Task: estimate the r²SCAN+rVV10 result for Cs2ZnTe2 (space group No. 49).
Answer: magnetic moment 0.00 μB/atom

Task: estimate the DFT (r2SCAN) result for a (01-11)-oriented surface of BaZnS2 (space group No. 152) (remark: perhaps lowered by a distortion).
Answer: surface energy 0.55 J/m2

Q: What does DFT (r2SCAN) give for Mo2C (space group No. 141)?
A: The magnetic moment is 0.00 μB/atom.

Task: estimate the DFT (r2SCAN) result for Pm29CdN29S (space group C2/m).
Answer: density 7.86 g/cm³ and energy above competing phases 29 meV/atom

Task: estimate the DFT (r2SCAN) result for Bi2O3 (space group No. 86).
Answer: formation energy -1.27 eV/atom
Experimentally, Bi2O3 (P21/c) has a formation enthalpy of -573.9 kJ/mol.

Task: estimate the r²SCAN+U result for Mg4Fe7V(SO4)8F8 (space group P-1) (remark: the magnetic order is undecided).
Answer: largest atomic moment 3.49 μB, magnetisation 0.02 T and lead of parallel spins over the best other order -7 meV per magnetic atom

Task: estimate the DFT (r2SCAN) result for Li2MgHfO4 (space group No. 119).
Answer: formation energy -2.98 eV/atom

Q: What does DFT (r2SCAN) give for Nd6O7Se2 (space group No. 10)?
A: The volume is 18.8 Å³/atom.